Computed values

Calculations on cleavage through a sheet of Ag on Cu sites in the (111) plane of Cu (Fm-3m) (9.04 Ag per nm² or 1 per 2 primitive cells of the plane, neutral cell, cut between atomic planes 2.06 Å apart) with r2SCAN meta-GGA (remark: not checked against measurements) yield a rigid ΔW<sub>sep</sub> per Ag atom (doped minus pure crystal) of -0.41 eV, a maximum traction under rigid separation of 17.8 GPa and a peak traction change Δσ<sub>max</sub>/σ<sub>max</sub>,0 relative to the pure crystal of -20.1 %.